Computed values

Formula & Symmetry & Method & Result \\
\hline
Ca₅Pd₂Sb & I4/mcm, #140 & r2SCAN & reflectance at 450 nm 37 %; reflectance at 550 nm 37 %; reflectance at 633 nm 42 %; reflectance at 650 nm 41 % \\
CCoLiO₇P & P2₁, #4 & r2SCAN+U & mean Bader charge on lithium atoms 0.92 e; mean Bader charge on cobalt atoms 1.74 e; mean Bader charge on carbon atoms 2.39 e; mean Bader charge on phosphorus atoms 3.88 e; mean Bader charge on oxygen atoms -1.28 e \\
Ba₂GeSi₂ & C2/m, #12 & r2SCAN & mean Bader charge on barium atoms 1.18 e; mean Bader charge on germanium atoms -0.80 e; mean Bader charge on silicon atoms -0.78 e \\
AgBaTe₂ & P4/nmm, #129 & r2SCAN+rVV10 & average QTAIM atomic volume of Ag 21.9 Å3; average QTAIM atomic volume of Ba 27.3 Å3; average QTAIM atomic volume of Te 37.7 Å3 \\
CH₂N₄O & P4₁2₁2, #92 & HSE06 & calculated smallest direct band-gap energy Eg,dir 5.94 eV; calculated band gap including spin-orbit coupling 5.94 eV \\
AgAu₄Mg₂Y & R3̄m, #166 & r2SCAN & product of resistivity and electron mean free path along the least favourable axis 18.6 ×10⁻¹⁶ Ω m² \\
Sr2CeTcO6 & P21/c & r2SCAN & Néel point 29 K; mean-field ordering temperature 53 K; Curie–Weiss θ -116 K; magnon bandwidth W 16 meV; maximum magnon velocity 9.7 km s⁻¹; slowest magnon speed 1.9 km s⁻¹ \\
FeNi₃O₁₆P₄ & Pm, #6 & r2SCAN+U & volume dependence of the magnetic moment, ∂ln m/∂ln V 0.72; bulk modulus under hydrostatic loading 64.7 GPa \\